Calculated properties

Compound	System	Functional	Remark	Arrhenius activation energy at 250 °C, relative to the adsorbed state [eV]	log10 of the forward prefactor in s⁻¹ at 250 °C, with the adsorbed state as the initial state	Common logarithm of the forward reaction rate coefficient (per second, from the adsorbed state) at 250 °C	log10 of the reverse rate constant in s⁻¹ at 250 °C	log10 of forward reaction events per site per second at 250 °C, disregarding the reverse reaction
amorphous SiO2 with 4.1 OH per nm²	reaction O-H* + butanal → O-(butanal·H)*, 1.45 nm² cell, gas at 10 Pa	transition-state theory on r2SCAN+rVV10	this method missed its lab check on sticking probabilities; one patch of a glass that a learned potential made; the slab has a lower form	1.12	12.4	1.5	6.7	-1.6